Simulation summary

orthorhombic CaZrO3 in Pnma, +2.4% biaxial strain in the (010) plane, other dimensions held by HSE06 (remark: doubtful: two programs disagree under PBEsol) -> energy relative to the unstrained cell 17.13 meV/atom